Compound	System	Method	Remark	¹⁷O quadrupolar coupling constant C_Q [MHz]
a-InGaZnO4 (cooling rate 3 K/ps)	O atom (bonded to 2 In and 1 Zn; 3.17 Å from the defect) at interstitial H (charge +1; as a hydroxyl; nearest metals Zn at 2.5 Å, In at 2.6 Å, Ga at 2.9 Å, Zn at 2.9 Å and Zn at 3.1 Å)	LAK on r2SCAN geometries	such values missed their lab check; a learned potential made the glass; includes a lasting rearrangement of the glass	4.39